{"formula": "La2Cu2AlInGa4", "sg": "Pmm2, no. 25", "xc": "DFT-PBEsol", "lowest zone-centre optic mode frequency (negative when imaginary) [cm⁻¹]": 65.53}